Simulation summary

1. H_i at the (131) twin boundary in TiSi2 (C54), solute density 1.37 per nm², axis labels chosen so that a < b < c: PBEsol + Landauer transport (remark: the same calculation in r2SCAN missed its lab check on pure metals' clean boundaries; may not be converged) ΔRA relative to the clean boundary 0.020 fΩ m², specific resistance (resistance × area) 1.94 fΩ m², mean electron reflectivity 54.8 %, areal Landauer conductance 0.2818 ×10¹⁵ S/m²
2. Cu substituting for Si at the (112)[1-10] symmetric tilt grain boundary in C11b MoSi2, 1.22 solute atoms per nm²: LAK + Landauer transport (remark: the same calculation in r2SCAN missed its lab check on pure metals' clean boundaries; may not be converged; sensitive to the cell, as the crystal has few channels) ΔRA relative to the clean boundary 20.5 fΩ m², specific resistance (resistance × area) 36.9 fΩ m², mean electron reflectivity 81.1 %, areal Landauer conductance 0.02197 ×10¹⁵ S/m²